At the r2SCAN+rVV10 level, hexagonal AlN(0001)B/hexagonal MoS2(0001), coincidence cell 2 shows an interface separation energy of 0.825 J m⁻², a shortest interatomic distance across the interface of 2.62 Å and an interface dipole barrier of -0.112 eV.